Crystal  Space group  Theory  Result
Ga<sub>7</sub>Ru<sub>2</sub>La<sub>3</sub>  Cmmm  r²SCAN  average La Bader charge 1.30 e; average Ru Bader charge -1.02 e; average Ga Bader charge -0.27 e
La2ScPt3Si4  P-4m2  r²SCAN  C<sub>abs</sub>/V of a small sphere in water (400–700 nm) 17 μm²/μm³; C<sub>abs</sub>/V of a small sphere in water (700–1350 nm) 6.9 μm²/μm³
BaTe  P6<sub>3</sub>/mmc  r2SCAN+rVV10  shortest Ba–Te distance 3.52 Å
Zn<sub>6</sub>PdIrBa<sub>2</sub>  Fm-3m  r²SCAN  density of states at the Fermi level with spin-orbit coupling 0.23 per eV per atom